Relaxed structures from a DFT study of the reaction O-Mn(EtCp)* + H2 → O-MnH* + EtCpH (co-reactant's ligand exchange; following O-H* + Mn(EtCp)2 → O-Mn(EtCp)* + EtCpH; the grafted Mn is bonded to one O and one OH of the surface) on α-cristobalite SiO2(101) with 4.9 single silanols per nm²

They can include metastable forms and reference structures, such as a clean host or a free molecule. Learned potentials proposed many of the starting structures, and made any amorphous part.

A slab (C7H26MnO64Si32, net moment 1 μB), relaxed in r2SCAN+rVV10 with the first 40 atoms held:
130
Lattice="12.8567 0 0 -2.0524 12.6918 0 0 0 25" pbc="T T F"
H 7.08 2.814 6
H 3.353 5.987 6
H -0.375 9.16 6
H 8.755 12.333 6
H 1.73 0.184 6.474
H 10.859 3.357 6.474
H 7.132 6.53 6.474
H 3.405 9.703 6.474
O 5.86 1.102 7.332
O 2.133 4.275 7.332
O 11.262 7.448 7.332
O 7.535 10.621 7.332
Si 6.589 2.542 7.355
Si 2.862 5.715 7.355
Si -0.866 8.888 7.355
Si 8.264 12.061 7.355
Si 2.254 0.294 7.843
O 9.266 0.518 7.774
Si 11.383 3.467 7.843
O 5.539 3.691 7.774
Si 7.656 6.64 7.843
O 1.812 6.864 7.774
Si 3.929 9.813 7.843
O 10.942 10.037 7.774
O 0 2.816 7.898
O 9.129 5.989 7.898
O 5.402 9.162 7.898
O 1.675 12.335 7.898
Si 5.232 0.017 8.345
O 2.383 1.84 8.29
Si 1.505 3.19 8.345
O 11.512 5.013 8.29
Si 10.634 6.363 8.345
O 7.785 8.186 8.29
Si 6.907 9.536 8.345
O 4.058 11.358 8.29
O 7.806 2.577 8.414
O 4.078 5.75 8.414
O 0.351 8.923 8.414
O 9.48 12.096 8.414
Si 9.103 1.718 8.856
O 10.406 2.674 8.865
Si 5.376 4.891 8.859
O 6.68 5.846 8.865
Si 1.651 8.07 8.859
O 2.959 9.016 8.862
Si 10.78 11.238 8.853
O -0.778 12.196 8.862
O 5.284 0.679 9.805
O 1.512 3.82 9.831
O 10.643 6.992 9.83
O 6.933 10.174 9.824
O 10.578 10.664 10.348
O 8.908 1.147 10.36
O 5.173 4.336 10.366
O 1.46 7.545 10.377
O 1.723 11.686 11.128
Si 4.547 0.41 11.21
O 5.474 8.495 11.234
O -0.016 2.216 11.258
Si 0.829 3.6 11.272
O 9.163 5.345 11.256
Si 9.957 6.759 11.266
Si 6.246 9.92 11.252
O 3.534 1.635 11.489
O -0.139 4.851 11.601
O 8.943 7.976 11.589
O 5.209 11.12 11.565
Si 9.344 1.353 11.908
Si 5.598 4.521 11.92
Si 1.892 7.802 11.921
Si 11.057 10.894 11.88
O -0.327 10.315 12.135
O 10.813 0.763 12.193
O 7.082 3.951 12.183
O 3.357 7.182 12.206
O -1.718 12.468 12.236
O 5.711 0.45 12.345
O 9.434 2.918 12.294
O 5.68 6.084 12.329
O 2.011 9.353 12.328
Si 12.365 1.15 12.392
O 1.979 3.567 12.41
Si 8.633 4.315 12.4
O 11.106 6.786 12.405
Si 4.918 7.502 12.398
O 7.395 9.963 12.392
Si 1.215 10.777 12.403
Si 3.297 2.669 12.713
Si 8.727 9.105 12.733
Si 4.952 12.255 12.686
O 8.285 0.537 12.835
O 4.554 3.69 12.839
Si -0.402 5.961 12.752
O 9.995 10.101 12.822
O 0.832 7.001 12.855
O 1.495 11.628 13.713
O 5.2 8.241 13.835
O -0.231 1.807 13.862
O 8.882 5.007 13.857
H 3.155 0.837 13.978
O 2.987 1.802 14.053
H 6.119 8.191 14.139
H 4.92 10.527 14.109
O 4.59 11.44 14.087
H 0.684 1.749 14.175
H 9.791 4.967 14.182
O -0.734 5.226 14.169
O 8.381 8.382 14.155
H -0.337 4.363 14.329
H 8.744 7.501 14.303
H -0.05 9.331 14.62
H 2.484 8.423 15.027
H 4.847 0.33 15.099
H -0.65 11.736 15.132
Mn 2.74 11.333 15.23
H 10.841 10.636 15.362
C -0.082 9.714 15.644
C 2.465 9.247 15.724
C -1.026 10.906 15.732
H 5.28 0.117 15.778
C 1.313 9.979 16.116
H -0.476 8.89 16.252
H 4.605 9.452 16.295
C 3.583 9.785 16.411
H -1.139 11.251 16.762
C 1.728 11.001 17.018
C 3.148 10.867 17.217
H 1.086 11.72 17.502
H 3.757 11.453 17.888

A slab (C7H26MnO64Si32, net moment 1 μB), relaxed in r2SCAN+rVV10 with the first 40 atoms held:
130
Lattice="12.8567 0 0 -2.0524 12.6918 0 0 0 25" pbc="T T F"
H 7.08 2.814 6
H 3.353 5.987 6
H -0.375 9.16 6
H 8.755 12.333 6
H 1.73 0.184 6.474
H 10.859 3.357 6.474
H 7.132 6.53 6.474
H 3.405 9.703 6.474
O 5.86 1.102 7.332
O 2.133 4.275 7.332
O 11.262 7.448 7.332
O 7.535 10.621 7.332
Si 6.589 2.542 7.355
Si 2.862 5.715 7.355
Si -0.866 8.888 7.355
Si 8.264 12.061 7.355
Si 2.254 0.294 7.843
O 9.266 0.518 7.774
Si 11.383 3.467 7.843
O 5.539 3.691 7.774
Si 7.656 6.64 7.843
O 1.812 6.864 7.774
Si 3.929 9.813 7.843
O 10.942 10.037 7.774
O 0 2.816 7.898
O 9.129 5.989 7.898
O 5.402 9.162 7.898
O 1.675 12.335 7.898
Si 5.232 0.017 8.345
O 2.383 1.84 8.29
Si 1.505 3.19 8.345
O 11.512 5.013 8.29
Si 10.634 6.363 8.345
O 7.785 8.186 8.29
Si 6.907 9.536 8.345
O 4.058 11.358 8.29
O 7.806 2.577 8.414
O 4.078 5.75 8.414
O 0.351 8.923 8.414
O 9.48 12.096 8.414
Si 9.104 1.718 8.855
O 10.406 2.675 8.865
Si 5.377 4.891 8.857
O 6.68 5.847 8.865
Si 1.651 8.068 8.858
O 2.957 9.017 8.862
Si 10.779 11.238 8.854
O -0.778 12.195 8.862
O 5.284 0.672 9.81
O 1.514 3.824 9.83
O 10.643 6.996 9.828
O 6.926 10.177 9.824
O 10.574 10.663 10.349
O 8.914 1.148 10.358
O 5.178 4.333 10.363
O 1.461 7.531 10.371
O 1.705 11.703 11.147
Si 4.546 0.418 11.216
O -0.01 2.213 11.25
O 5.458 8.516 11.241
Si 0.827 3.602 11.268
O 9.149 5.364 11.253
Si 9.953 6.772 11.263
Si 6.24 9.936 11.256
O 3.541 1.652 11.488
O -0.15 4.847 11.594
O 8.947 7.995 11.584
O 5.213 11.144 11.574
Si 9.35 1.368 11.903
Si 5.605 4.532 11.914
Si 1.892 7.786 11.916
Si 11.05 10.894 11.883
O -0.337 10.304 12.136
O 10.816 0.773 12.199
O 7.085 3.953 12.188
O 3.359 7.175 12.204
O -1.716 12.468 12.233
O 9.446 2.936 12.274
O 5.694 6.097 12.309
O 2.006 9.344 12.302
O 5.7 0.454 12.36
Si 12.371 1.152 12.388
O 1.976 3.575 12.409
Si 8.635 4.326 12.396
O 11.102 6.788 12.402
Si 4.918 7.507 12.4
O 7.389 9.973 12.395
Si 1.203 10.762 12.399
Si 3.302 2.69 12.708
Si -0.409 5.957 12.747
Si 8.721 9.115 12.736
Si 4.956 12.279 12.697
O 8.283 0.57 12.834
O 4.554 3.714 12.838
O 0.831 6.988 12.849
O 9.987 10.114 12.832
O 1.487 11.577 13.735
O 5.199 8.227 13.843
O -0.213 1.814 13.855
O 8.89 5.009 13.856
H 3.224 0.877 14.008
H 0.71 1.774 14.145
O 2.995 1.829 14.054
O 4.624 11.483 14.112
H 9.804 4.977 14.171
O -0.745 5.217 14.161
H 6.116 8.172 14.153
O 8.368 8.382 14.15
H 5.023 10.603 14.168
H -0.356 4.349 14.312
H 8.748 7.51 14.304
H 2.735 9.737 14.558
Mn 2.715 11.278 15.232
H 0.005 9.572 15.303
H 3.195 9.705 15.259
H 4.78 1.399 15.988
H 0.461 12.658 16.075
H -0.987 10.721 16.196
C -0.401 9.805 16.29
C 4.676 0.397 16.375
C 1.421 12.338 16.454
H -1.084 9.005 16.578
C 3.655 12.272 16.904
H 4.706 12.522 16.913
C 1.699 11.043 17
C 0.718 9.956 17.317
C 3.11 11.03 17.294
H 1.263 9.012 17.409
H 3.652 10.207 17.735
H 0.28 10.151 18.304

A slab (C7H26MnO64Si32, net moment 1 μB), relaxed in r2SCAN+rVV10 with the first 40 atoms held:
130
Lattice="12.8567 0 0 -2.0524 12.6918 0 0 0 25" pbc="T T F"
H 7.08 2.814 6
H 3.353 5.987 6
H -0.375 9.16 6
H 8.755 12.333 6
H 1.73 0.184 6.474
H 10.859 3.357 6.474
H 7.132 6.53 6.474
H 3.405 9.703 6.474
O 5.86 1.102 7.332
O 2.133 4.275 7.332
O 11.262 7.448 7.332
O 7.535 10.621 7.332
Si 6.589 2.542 7.355
Si 2.862 5.715 7.355
Si -0.866 8.888 7.355
Si 8.264 12.061 7.355
Si 2.254 0.294 7.843
O 9.266 0.518 7.774
Si 11.383 3.467 7.843
O 5.539 3.691 7.774
Si 7.656 6.64 7.843
O 1.812 6.864 7.774
Si 3.929 9.813 7.843
O 10.942 10.037 7.774
O 0 2.816 7.898
O 9.129 5.989 7.898
O 5.402 9.162 7.898
O 1.675 12.335 7.898
Si 5.232 0.017 8.345
O 2.383 1.84 8.29
Si 1.505 3.19 8.345
O 11.512 5.013 8.29
Si 10.634 6.363 8.345
O 7.785 8.186 8.29
Si 6.907 9.536 8.345
O 4.058 11.358 8.29
O 7.806 2.577 8.414
O 4.078 5.75 8.414
O 0.351 8.923 8.414
O 9.48 12.096 8.414
Si 5.379 4.894 8.848
Si 9.104 1.718 8.855
O 10.407 2.673 8.866
O 6.681 5.849 8.864
Si 1.651 8.064 8.854
O 2.955 9.017 8.862
Si 10.781 11.238 8.855
O -0.779 12.198 8.862
O 5.221 0.678 9.821
O 1.518 3.822 9.828
O 10.656 7.002 9.826
O 6.948 10.186 9.818
O 1.471 7.464 10.343
O 8.902 1.15 10.358
O 5.199 4.329 10.352
O 10.588 10.663 10.352
O 9.221 5.328 11.25
O 5.458 8.529 11.204
Si 6.259 9.935 11.245
O 1.711 11.694 11.187
Si 4.54 0.412 11.266
O 0.037 2.175 11.255
Si 0.841 3.582 11.266
Si 9.99 6.756 11.267
O -0.165 4.804 11.595
O 8.956 7.953 11.599
O 5.238 11.141 11.567
O 3.549 1.636 11.651
Si 9.372 1.341 11.897
Si 5.674 4.565 11.88
Si 1.932 7.723 11.877
Si 11.085 10.86 11.886
O 10.842 0.731 12.138
O -0.309 10.253 12.126
O 7.136 3.947 12.157
O 5.796 6.132 12.25
O 3.405 7.107 12.16
O 2.052 9.281 12.214
O 9.487 2.903 12.294
O -1.687 12.431 12.265
O 5.741 0.449 12.363
Si 12.39 1.111 12.378
O 1.997 3.598 12.396
Si 8.688 4.301 12.391
O 11.147 6.79 12.399
Si 4.95 7.501 12.356
O 7.406 9.946 12.387
Si 1.245 10.689 12.409
Si -0.382 5.929 12.742
Si 8.737 9.089 12.735
Si 4.983 12.261 12.701
O 8.319 0.543 12.844
Si 3.351 2.791 12.764
O 4.608 3.808 12.833
O 0.885 6.928 12.834
O 10.01 10.077 12.823
O -0.251 1.79 13.848
O 5.216 8.211 13.808
O 1.553 11.386 13.774
O 8.922 4.992 13.852
H 6.135 8.16 14.114
H 5.008 10.552 14.142
O 4.645 11.449 14.108
O 3.111 2.133 14.234
H 9.833 4.966 14.175
O -0.721 5.199 14.162
O 8.382 8.372 14.159
H 0.606 1.624 14.259
H -0.361 4.315 14.294
H 8.752 7.496 14.311
H 0.127 9.1 14.689
H 4.723 0.209 15.019
H 3.636 2.47 14.961
H 2.694 8.321 15.082
H -0.557 11.479 15.163
Mn 2.787 11.227 15.262
H 10.964 10.34 15.402
H 5.145 0.095 15.725
C 0.071 9.489 15.71
C 2.636 9.143 15.781
C -0.915 10.648 15.774
C 1.452 9.814 16.183
H -0.298 8.657 16.324
H 4.77 9.472 16.321
C 3.733 9.751 16.446
H -1.047 11.003 16.798
C 1.823 10.865 17.07
C 3.251 10.815 17.251
H 1.147 11.552 17.555
H 3.834 11.436 17.913

A slab (C7H26MnO64Si32, net moment 5 μB), relaxed in r2SCAN+rVV10 with the first 40 atoms held:
130
Lattice="12.8567 0 0 -2.0524 12.6918 0 0 0 25" pbc="T T F"
H 7.08 2.814 6
H 3.353 5.987 6
H -0.375 9.16 6
H 8.755 12.333 6
H 1.73 0.184 6.474
H 10.859 3.357 6.474
H 7.132 6.53 6.474
H 3.405 9.703 6.474
O 5.86 1.102 7.332
O 2.133 4.275 7.332
O 11.262 7.448 7.332
O 7.535 10.621 7.332
Si 6.589 2.542 7.355
Si 2.862 5.715 7.355
Si -0.866 8.888 7.355
Si 8.264 12.061 7.355
Si 2.254 0.294 7.843
O 9.266 0.518 7.774
Si 11.383 3.467 7.843
O 5.539 3.691 7.774
Si 7.656 6.64 7.843
O 1.812 6.864 7.774
Si 3.929 9.813 7.843
O 10.942 10.037 7.774
O 0 2.816 7.898
O 9.129 5.989 7.898
O 5.402 9.162 7.898
O 1.675 12.335 7.898
Si 5.232 0.017 8.345
O 2.383 1.84 8.29
Si 1.505 3.19 8.345
O 11.512 5.013 8.29
Si 10.634 6.363 8.345
O 7.785 8.186 8.29
Si 6.907 9.536 8.345
O 4.058 11.358 8.29
O 7.806 2.577 8.414
O 4.078 5.75 8.414
O 0.351 8.923 8.414
O 9.48 12.096 8.414
Si 9.106 1.72 8.849
O 10.407 2.676 8.864
Si 5.376 4.889 8.856
O 6.678 5.847 8.865
Si 1.651 8.069 8.86
O 2.958 9.017 8.862
Si 10.778 11.238 8.851
O -0.776 12.192 8.864
O 5.288 0.665 9.815
O 1.528 3.826 9.827
O 10.654 6.998 9.827
O 6.907 10.159 9.837
O 8.924 1.144 10.349
O 5.18 4.3 10.349
O 10.549 10.669 10.343
O 1.458 7.541 10.376
O 1.76 11.647 11.143
Si 4.568 0.38 11.225
O 0.049 2.173 11.235
O 9.158 5.357 11.233
Si 0.858 3.578 11.268
Si 9.97 6.758 11.262
O 5.481 8.502 11.303
Si 6.258 9.921 11.292
O 3.539 1.587 11.523
O -0.144 4.798 11.605
O 8.969 7.98 11.595
O 5.245 11.133 11.642
Si 9.398 1.375 11.879
Si 5.63 4.488 11.894
Si 1.908 7.752 11.922
Si 11.063 10.872 11.866
O -0.324 10.253 12.046
O 7.115 3.906 12.146
O 10.858 0.755 12.158
O 9.509 2.941 12.245
O 3.373 7.125 12.17
O -1.676 12.438 12.248
O 5.719 6.052 12.277
O 5.716 0.417 12.376
Si 12.411 1.126 12.376
O 2.012 3.558 12.402
Si 8.657 4.308 12.371
O 11.121 6.755 12.4
Si 4.928 7.451 12.418
O 2.018 9.303 12.358
O 7.429 9.963 12.412
Si 1.199 10.714 12.371
Si 3.325 2.659 12.721
Si 8.756 9.098 12.748
Si 5.009 12.305 12.729
O 8.332 0.6 12.825
O 4.593 3.663 12.827
Si -0.396 5.917 12.75
O 0.852 6.937 12.843
O 10.024 10.093 12.837
O 1.403 11.531 13.724
O -0.205 1.803 13.84
O 8.89 4.986 13.836
O 5.155 8.079 13.901
H 3.167 0.87 14.032
O 3.014 1.832 14.089
H 0.703 1.749 14.172
H 9.796 4.937 14.172
O -0.732 5.185 14.168
H 6.068 8.103 14.213
O 8.42 8.377 14.171
O 4.696 11.653 14.214
H -0.357 4.31 14.315
H 8.81 7.512 14.339
H 5.4 11.142 14.633
H -0.254 9.211 14.715
Mn 2.639 11.116 15.15
H -0.88 7.663 15.298
H 1.6 7.639 15.403
C -0.338 8.564 15.592
H 6.984 10.04 15.576
H 6.422 10.119 16.059
C 1.033 8.201 16.152
H 3.935 8.658 16.29
H -0.946 9.086 16.333
C 1.847 9.377 16.606
C 3.271 9.445 16.621
H 0.902 7.517 16.999
C 1.363 10.601 17.128
C 3.655 10.703 17.165
H 0.324 10.882 17.222
H 4.662 11.047 17.347
C 2.469 11.426 17.459
H 2.42 12.414 17.894

A slab (C7H24MnO64Si32, net moment 3 μB), relaxed in r2SCAN+rVV10 with the first 40 atoms held:
128
Lattice="12.8567 0 0 -2.0524 12.6918 0 0 0 25" pbc="T T F"
H 7.08 2.814 6
H 3.353 5.987 6
H -0.375 9.16 6
H 8.755 12.333 6
H 1.73 0.184 6.474
H 10.859 3.357 6.474
H 7.132 6.53 6.474
H 3.405 9.703 6.474
O 5.86 1.102 7.332
O 2.133 4.275 7.332
O 11.262 7.448 7.332
O 7.535 10.621 7.332
Si 6.589 2.542 7.355
Si 2.862 5.715 7.355
Si -0.866 8.888 7.355
Si 8.264 12.061 7.355
Si 2.254 0.294 7.843
O 9.266 0.518 7.774
Si 11.383 3.467 7.843
O 5.539 3.691 7.774
Si 7.656 6.64 7.843
O 1.812 6.864 7.774
Si 3.929 9.813 7.843
O 10.942 10.037 7.774
O 0 2.816 7.898
O 9.129 5.989 7.898
O 5.402 9.162 7.898
O 1.675 12.335 7.898
Si 5.232 0.017 8.345
O 2.383 1.84 8.29
Si 1.505 3.19 8.345
O 11.512 5.013 8.29
Si 10.634 6.363 8.345
O 7.785 8.186 8.29
Si 6.907 9.536 8.345
O 4.058 11.358 8.29
O 7.806 2.577 8.414
O 4.078 5.75 8.414
O 0.351 8.923 8.414
O 9.48 12.096 8.414
Si 9.104 1.718 8.856
O 10.407 2.674 8.865
Si 5.377 4.892 8.857
O 6.681 5.847 8.864
Si 1.651 8.067 8.857
O 2.957 9.018 8.862
Si 10.779 11.237 8.853
O -0.777 12.195 8.863
O 5.263 0.682 9.81
O 1.517 3.821 9.831
O 10.645 6.994 9.829
O 6.938 10.178 9.822
O 10.571 10.66 10.346
O 8.912 1.145 10.36
O 5.181 4.339 10.364
O 1.464 7.513 10.363
O 1.72 11.689 11.142
Si 4.542 0.413 11.224
O 5.481 8.498 11.227
O 0.015 2.193 11.254
Si 0.836 3.592 11.272
O 9.181 5.34 11.257
Si 9.968 6.757 11.269
Si 6.258 9.918 11.252
O 3.538 1.631 11.552
O -0.155 4.825 11.6
O 8.952 7.97 11.598
O 5.219 11.117 11.569
Si 9.363 1.349 11.904
Si 5.623 4.533 11.912
Si 1.911 7.762 11.904
Si 11.061 10.877 11.877
O -0.324 10.281 12.107
O 10.832 0.755 12.181
O 7.101 3.942 12.169
O 3.382 7.15 12.178
O -1.701 12.448 12.24
O 9.453 2.912 12.293
O 5.725 6.095 12.318
O 2.029 9.32 12.279
O 5.716 0.44 12.352
Si 12.386 1.133 12.389
O 1.987 3.585 12.41
Si 8.65 4.308 12.398
O 11.123 6.784 12.402
Si 4.934 7.498 12.391
O 7.406 9.961 12.392
Si 1.217 10.728 12.377
Si 3.31 2.709 12.742
Si -0.394 5.944 12.748
Si 8.734 9.099 12.742
Si 4.968 12.26 12.677
O 8.302 0.533 12.833
O 4.571 3.722 12.837
O 0.858 6.96 12.84
O 10.006 10.091 12.829
O 1.492 11.526 13.724
O 5.199 8.24 13.828
O -0.217 1.795 13.856
O 8.892 4.995 13.858
O 2.987 1.93 14.13
H 4.955 10.55 14.145
O 4.592 11.451 14.088
H 3.315 1.019 14.214
H 0.697 1.747 14.173
H 9.799 4.952 14.189
O -0.729 5.22 14.17
H 6.109 8.174 14.154
O 8.374 8.383 14.162
H -0.324 4.363 14.342
H 8.763 7.518 14.335
H -0.167 9.377 14.645
Mn 2.759 11.279 15.095
H -0.746 7.851 15.317
H 1.719 7.884 15.46
C -0.239 8.786 15.559
C 1.136 8.501 16.152
H -0.871 9.332 16.262
C 1.931 9.719 16.511
H 4 8.959 16.556
H 0.391 11.346 16.603
C 3.314 9.781 16.701
C 1.423 11.052 16.726
C 3.669 11.13 17.04
H 1.012 7.898 17.06
C 2.487 11.921 17.116
H 4.675 11.486 17.212
H 4.458 0.252 17.443

A slab (C7H24MnO64Si32, net moment 5 μB), relaxed in r2SCAN+rVV10 with the first 40 atoms held:
128
Lattice="12.8567 0 0 -2.0524 12.6918 0 0 0 25" pbc="T T F"
H 7.08 2.814 6
H 3.353 5.987 6
H -0.375 9.16 6
H 8.755 12.333 6
H 1.73 0.184 6.474
H 10.859 3.357 6.474
H 7.132 6.53 6.474
H 3.405 9.703 6.474
O 5.86 1.102 7.332
O 2.133 4.275 7.332
O 11.262 7.448 7.332
O 7.535 10.621 7.332
Si 6.589 2.542 7.355
Si 2.862 5.715 7.355
Si -0.866 8.888 7.355
Si 8.264 12.061 7.355
Si 2.254 0.294 7.843
O 9.266 0.518 7.774
Si 11.383 3.467 7.843
O 5.539 3.691 7.774
Si 7.656 6.64 7.843
O 1.812 6.864 7.774
Si 3.929 9.813 7.843
O 10.942 10.037 7.774
O 0 2.816 7.898
O 9.129 5.989 7.898
O 5.402 9.162 7.898
O 1.675 12.335 7.898
Si 5.232 0.017 8.345
O 2.383 1.84 8.29
Si 1.505 3.19 8.345
O 11.512 5.013 8.29
Si 10.634 6.363 8.345
O 7.785 8.186 8.29
Si 6.907 9.536 8.345
O 4.058 11.358 8.29
O 7.806 2.577 8.414
O 4.078 5.75 8.414
O 0.351 8.923 8.414
O 9.48 12.096 8.414
Si 9.106 1.72 8.85
O 10.407 2.676 8.864
Si 5.376 4.889 8.855
O 6.678 5.847 8.865
Si 1.652 8.069 8.86
O 2.958 9.018 8.862
Si 10.777 11.238 8.851
O -0.776 12.192 8.864
O 5.285 0.663 9.817
O 1.524 3.826 9.828
O 10.649 6.999 9.827
O 6.913 10.165 9.832
O 8.922 1.144 10.349
O 5.18 4.298 10.347
O 10.546 10.668 10.343
O 1.471 7.541 10.378
Si 4.562 0.388 11.227
O 0.041 2.179 11.24
O 9.156 5.359 11.239
O 1.744 11.66 11.151
Si 0.852 3.582 11.27
Si 9.965 6.763 11.264
O 5.473 8.508 11.282
Si 6.252 9.927 11.28
O 3.539 1.601 11.521
O -0.147 4.806 11.606
O 8.962 7.984 11.598
O 5.236 11.14 11.62
Si 9.39 1.373 11.882
Si 5.627 4.493 11.893
Si 1.911 7.762 11.927
Si 11.054 10.874 11.868
O 7.111 3.911 12.15
O -0.334 10.255 12.052
O 10.85 0.756 12.162
O 9.5 2.94 12.247
O 3.377 7.146 12.2
O -1.683 12.441 12.246
O 5.719 6.06 12.264
O 5.709 0.421 12.379
Si 12.403 1.128 12.379
O 2.006 3.565 12.404
Si 8.654 4.31 12.375
O 11.118 6.763 12.4
Si 4.939 7.463 12.412
O 2.013 9.314 12.357
O 7.416 9.969 12.405
Si 1.187 10.722 12.377
Si 3.321 2.669 12.722
Si -0.399 5.926 12.749
Si 8.741 9.104 12.749
Si 5 12.3 12.718
O 8.321 0.596 12.823
O 4.586 3.676 12.828
O 0.85 6.945 12.841
O 10.012 10.097 12.837
O 1.39 11.53 13.736
O -0.21 1.801 13.844
O 8.887 4.985 13.841
O 5.218 8.101 13.884
H 3.169 0.879 14.034
O 3.014 1.839 14.089
H 0.697 1.748 14.176
H 9.793 4.939 14.176
O -0.734 5.2 14.171
H 6.142 8.093 14.172
O 8.388 8.385 14.169
O 4.686 11.618 14.191
H -0.349 4.331 14.327
H 8.8 7.534 14.355
H 5.346 11.008 14.54
H -0.287 9.286 14.686
Mn 2.619 11.09 15.16
H -1.03 7.789 15.263
H 1.44 7.575 15.367
C -0.42 8.645 15.56
C 0.921 8.179 16.117
H 3.841 8.47 16.063
H -0.986 9.211 16.302
C 3.249 9.272 16.481
C 1.828 9.286 16.564
H 0.74 7.508 16.966
C 3.748 10.473 17.054
C 1.455 10.51 17.172
H 4.788 10.741 17.18
H 0.445 10.843 17.358
C 2.633 11.251 17.464
H 2.673 12.213 17.954

A slab (C7H24MnO64Si32, net moment 5 μB), relaxed in r2SCAN+rVV10 with the first 40 atoms held:
128
Lattice="12.8567 0 0 -2.0524 12.6918 0 0 0 25" pbc="T T F"
H 7.08 2.814 6
H 3.353 5.987 6
H -0.375 9.16 6
H 8.755 12.333 6
H 1.73 0.184 6.474
H 10.859 3.357 6.474
H 7.132 6.53 6.474
H 3.405 9.703 6.474
O 5.86 1.102 7.332
O 2.133 4.275 7.332
O 11.262 7.448 7.332
O 7.535 10.621 7.332
Si 6.589 2.542 7.355
Si 2.862 5.715 7.355
Si -0.866 8.888 7.355
Si 8.264 12.061 7.355
Si 2.254 0.294 7.843
O 9.266 0.518 7.774
Si 11.383 3.467 7.843
O 5.539 3.691 7.774
Si 7.656 6.64 7.843
O 1.812 6.864 7.774
Si 3.929 9.813 7.843
O 10.942 10.037 7.774
O 0 2.816 7.898
O 9.129 5.989 7.898
O 5.402 9.162 7.898
O 1.675 12.335 7.898
Si 5.232 0.017 8.345
O 2.383 1.84 8.29
Si 1.505 3.19 8.345
O 11.512 5.013 8.29
Si 10.634 6.363 8.345
O 7.785 8.186 8.29
Si 6.907 9.536 8.345
O 4.058 11.358 8.29
O 7.806 2.577 8.414
O 4.078 5.75 8.414
O 0.351 8.923 8.414
O 9.48 12.096 8.414
Si 9.106 1.721 8.85
O 10.407 2.676 8.864
Si 5.376 4.889 8.855
O 6.678 5.847 8.865
Si 1.651 8.068 8.86
O 2.957 9.018 8.862
Si 10.777 11.238 8.851
O -0.776 12.191 8.864
O 5.288 0.664 9.816
O 1.525 3.825 9.828
O 10.653 7.001 9.826
O 6.913 10.165 9.833
O 5.181 4.298 10.347
O 10.541 10.668 10.343
O 8.925 1.147 10.351
O 1.466 7.536 10.376
O 1.74 11.66 11.141
Si 4.563 0.386 11.225
O 0.046 2.178 11.243
O 9.164 5.358 11.235
Si 0.855 3.582 11.271
Si 9.971 6.762 11.263
O 5.475 8.507 11.282
Si 6.254 9.925 11.282
O 3.543 1.6 11.523
O -0.143 4.806 11.608
O 8.964 7.98 11.595
O 5.241 11.138 11.628
Si 9.394 1.377 11.883
Si 5.631 4.493 11.892
Si 1.911 7.758 11.923
Si 11.052 10.871 11.866
O -0.336 10.25 12.042
O 7.116 3.913 12.147
O 10.853 0.759 12.165
O 3.378 7.141 12.188
O -1.683 12.437 12.246
O 9.504 2.943 12.252
O 5.722 6.059 12.264
O 2.015 9.314 12.342
O 5.708 0.412 12.38
Si 12.407 1.127 12.381
O 2.011 3.565 12.404
Si 8.658 4.313 12.373
O 11.123 6.766 12.398
Si 4.937 7.46 12.409
O 7.419 9.964 12.407
Si 1.185 10.719 12.365
Si 3.325 2.668 12.723
Si 8.744 9.097 12.749
Si 5.004 12.302 12.721
O 8.324 0.6 12.823
O 4.592 3.674 12.828
Si -0.395 5.927 12.753
O 0.856 6.943 12.847
O 10.012 10.093 12.839
O 1.393 11.522 13.726
O -0.204 1.798 13.847
O 8.889 4.997 13.836
O 5.204 8.097 13.883
H 3.184 0.883 14.045
O 3.015 1.841 14.09
H 0.706 1.748 14.173
H 9.794 4.954 14.174
O -0.737 5.197 14.17
H 6.126 8.094 14.174
O 8.398 8.369 14.166
O 4.699 11.627 14.201
H -0.356 4.325 14.324
H 8.771 7.494 14.319
H -0.264 9.059 14.552
H 5.389 11.069 14.577
Mn 2.653 10.973 15.091
H 11.185 8.592 15.505
C -0.583 8.673 15.523
H -0.174 7.668 15.634
H 2.215 8.005 15.713
C 2.368 8.933 16.245
H 4.592 9.049 16.345
C 3.636 9.496 16.569
H -0.616 10.565 16.554
C -0.133 9.588 16.656
C 1.351 9.788 16.745
C 3.406 10.717 17.25
C 1.996 10.902 17.343
H -0.491 9.18 17.609
H 4.161 11.38 17.649
H 1.497 11.737 17.815
